DFT results

Yb7Co4InGe12 (space group No. 83) by r2SCAN => ε_1 at 633 nm 4.5, imaginary relative permittivity (2nk) at 633 nm 15
Rh2PtSn2 (space group No. 36) by r2SCAN => ε_1 at 633 nm 1.6, imaginary relative permittivity (2nk) at 633 nm 22
TaNb5Ru2 (space group I4/mmm) by r2SCAN => ε_1 at 633 nm -11, imaginary relative permittivity (2nk) at 633 nm 47
SrMg11Cu (space group No. 12) by r2SCAN => ε_1 at 633 nm -24, imaginary relative permittivity (2nk) at 633 nm 15
Ni2TiGa (space group No. 194) by r2SCAN => ε_1 at 633 nm 13, imaginary relative permittivity (2nk) at 633 nm 29
BaPt2Al (space group No. 59) by r2SCAN => ε_1 at 633 nm -4.4, imaginary relative permittivity (2nk) at 633 nm 16
MnFePt6 (space group P4/mmm) by r2SCAN => ε_1 at 633 nm -10, imaginary relative permittivity (2nk) at 633 nm 33
ordered AuIn0.5Al0.5Se2 (space group No. 82) by r²SCAN+rVV10 => ε_1 at 633 nm 12, imaginary relative permittivity (2nk) at 633 nm 7.2
Y3Al11 (space group No. 71) by r2SCAN => ε_1 at 633 nm -7.0, imaginary relative permittivity (2nk) at 633 nm 33
Sr2PdPtN (space group No. 123) by r2SCAN => ε_1 at 633 nm 1.0, imaginary relative permittivity (2nk) at 633 nm 14
MgNb4Rh5 (space group P4/mmm) by r2SCAN => ε_1 at 633 nm -1.7, imaginary relative permittivity (2nk) at 633 nm 34
Cu5Ga3 (space group No. 65) by r2SCAN => ε_1 at 633 nm -21, imaginary relative permittivity (2nk) at 633 nm 18